With r²SCAN shifted to the HSE06 gap, we obtain for Gd3AlVS7 in P63 a calculated absorption onset energy minus bandgap of 0.19 eV, a direct-transition absorption onset at α = 10 × 10⁴ cm⁻¹ of 2.86 eV, an optical absorption coefficient for vertical transitions at a wavelength of 589 nm of 0.00 per μm and a limiting efficiency of a 0.5-micrometre-thick solar cell based on the direct absorption spectrum of 10.9 %.
Calculations on O5Pb3Te in Cmc21, No. 36 with r²SCAN+rVV10 shifted to the HSE06 gap yield a direct-transition absorption onset at α = 1 × 10⁴ cm⁻¹ of 3.51 eV, a calculated absorption onset energy minus bandgap of 0.23 eV, a direct-transition absorption onset at α = 10 × 10⁴ cm⁻¹ of 3.92 eV, an optical absorption coefficient for vertical transitions at a wavelength of 589 nm of 0.00 per μm and a limiting efficiency of a 0.5-micrometre-thick solar cell based on the direct absorption spectrum of 1.2 %.